HfNi2Si2 [I4/mmm], (112) surface, no spin
functional: r2SCAN
WF: 4.69 eV

orthorhombic MgB₂C₂(100) surface [Pmc2₁]
functional: r2SCAN
WF: 2.97 eV

tetragonal Ni-Pd compound NiPd₃(203) surface [P4/nmm]
functional: r2SCAN
WF: 4.78 eV

tetragonal zirconium telluride Zr₃Te(001) surface [I-4]
functional: r2SCAN
WF: 3.23 eV